Computed values

formula  space group  functional  result
Fe<sub>5</sub>Co  #164  r2SCAN + spin-orbit coupling  magnetic anisotropy energy density -0.15 MJ/m³; magnetocrystalline anisotropy (MCA) -0.011 meV per magnetic atom
Mn<sub>4</sub>BiSb<sub>3</sub>  #25  r2SCAN + spin-orbit coupling  magnetic anisotropy energy density 1.34 MJ/m³; magnetocrystalline anisotropy (MCA) 0.37 meV per magnetic atom; μ₀H_a 3.4 T
Mn<sub>3</sub>Zn<sub>2</sub>Ga<sub>2</sub>  #12  r2SCAN + spin-orbit coupling  magnetic anisotropy energy density 0.15 MJ/m³; magnetocrystalline anisotropy (MCA) 0.030 meV per magnetic atom; μ₀H_a 0.31 T; magnetic hardness parameter κ 0.36; theoretical (BH)_max 216 kJ/m³
CrPd<sub>6</sub>Bi  #123  r2SCAN + spin-orbit coupling  magnetic anisotropy energy density 0.50 MJ/m³; magnetocrystalline anisotropy (MCA) 0.40 meV per magnetic atom
Zr<sub>2</sub>VPd<sub>9</sub>  #123  r2SCAN + spin-orbit coupling  magnetic anisotropy energy density -0.013 MJ/m³; magnetocrystalline anisotropy (MCA) -0.015 meV per magnetic atom
FeIn(AsO<sub>4</sub>)<sub>2</sub>  #119  r2SCAN + spin-orbit coupling  magnetic anisotropy energy density 0.017 MJ/m³; magnetocrystalline anisotropy (MCA) 0.015 meV per magnetic atom
Zr<sub>2</sub>VPt  #123  r2SCAN + spin-orbit coupling  magnetic anisotropy energy density -1.18 MJ/m³; magnetocrystalline anisotropy (MCA) -0.55 meV per magnetic atom
Fe<sub>6</sub>AlSi  #123  r2SCAN + spin-orbit coupling  magnetic anisotropy energy density 0.11 MJ/m³; magnetocrystalline anisotropy (MCA) 0.011 meV per magnetic atom; μ₀H_a 0.15 T; magnetic hardness parameter κ 0.21; theoretical (BH)_max 198 kJ/m³